DFT results

According to vdW-DF2, a substitutional Hg impurity at the In site in ScInGa2O6 (space group R3) (1 in every 4 substituted) (remark: doubtful: it includes the strain energy of another functional's geometry) has a substitution energy of 3.95 eV.